First-principles data

F interstitial in a TiN(001)/amorphous Ta2O5/TiN(001) stack containing 5.2 additional O per nm², 2.0 Å from the electrode's outer plane at interface 1, 8.6×10¹³ per cm² by hybrid DFT (HSE06) (remark: one site in one model; not checked against measurements) → formation energy at the Fermi energy of the electrode, using the F2 molecule as the chemical potential reference -2.56 eV